First-principles data

[DFT (PBEsol)] Pd3Au3Ag (10-10) (No. 176), film thickness 12.9 Å: vacuum work function = 5.11 eV
[HISS] Au2Cu, (001) film, ~11 Å thick: vacuum work function = 4.99 eV
[DFT (LDA)] GaSnTe (No. 166), sheet, 2 ML (remark: doubtful): vacuum work function = 4.43 eV
[DFT (LDA)] CaAg2Ga (10-10) (No. 166), film thickness 7.8 Å: vacuum work function = 3.46 eV